- Br6 Cd1 Rb4 (R-3c), (10-11) facet, terminated by half a layer of Cd, with Br beneath: r²SCAN+rVV10 calculated surface band gap 2.86 eV